{"compound": "Ni₂Si₂Y", "space_group": "I4/mmm, No. 139", "system": "DFT-r2SCAN optimised crystal structure", "method": "r2SCAN with spin–orbit coupling + Boltzmann transport with a constant relaxation time", "remark": "the same calculation in r2SCAN missed its lab check on Hall coefficients for a constant mean free path; the mean Hall coefficient's sign depends on the scattering that is assumed", "ordinary RH at 295 K (H ∥ a, low-field limit, negative if electron-like) [×10⁻¹⁰ m³/C]": 1.45, "low-field ordinary Hall coefficient RH at 295 K for B ∥ c [×10⁻¹⁰ m³/C]": -1.52, "low-field ordinary Hall constant at 295 K, averaged over field directions (positive if hole-like) [×10⁻¹⁰ m³/C]": 0.463}
{"compound": "B₄Nb₃", "space_group": "Immm, No. 71", "system": "relaxed using the r2SCAN functional, a the shortest axis and c the longest", "method": "LAK + Boltzmann transport with a constant mean free path", "remark": "the same calculation in r2SCAN missed its lab check", "ordinary RH at 295 K (H ∥ a, low-field limit, negative if electron-like) [×10⁻¹⁰ m³/C]": -2.68, "295 K ordinary Hall coeff. (low field, B along b, − for electrons, + for holes) [×10⁻¹⁰ m³/C]": -0.137, "low-field ordinary Hall coefficient RH at 295 K for B ∥ c [×10⁻¹⁰ m³/C]": -1.40, "low-field ordinary Hall constant at 295 K, averaged over field directions (positive if hole-like) [×10⁻¹⁰ m³/C]": -1.40}